Simulation summary

carbon interstitial close to the amorphous Al2O3/amorphous InGa3Zn2O8 interface, 0.8 Å into the amorphous InGa3Zn2O8 from interface 2, bonded to 1 Ga + 2 O at charge +2, bonded to 1 Ga + 1 In + 1 O at charge 0 | HSE06 hybrid DFT (remark: one site in one model; one charge is only metastable; the glass itself may hold the carrier; includes a wider rearrangement of the stack; this method missed its lab check) | defect level (+2/0) above E_V of a-InGa3Zn2O8: 3.52 eV | trap depth below the conduction band of amorphous InGa3Zn2O8, +2/0 transition: -0.66 eV | defect level (+2/0) above E_V of a-Al2O3: 3.14 eV | trap depth below the conduction band of amorphous Al2O3, +2/0 transition: 2.29 eV
Zn_Hf defect near the interface between amorphous HfO2 and the amorphous InGa3Zn2O8 beneath it, 0.1 Å deep in the a-InGa3Zn2O8 layer measured from interface 1, bonded to 6 O | HISS (remark: one site in one model; the glass itself may hold the carrier; includes a wider rearrangement of the stack; involves a charge at which the stack's own anions bond to each other; not converged with the cell's size; the same calculation in HSE06 missed its lab check) | defect level (+2/+1) above E_V of a-InGa3Zn2O8: 0.70 eV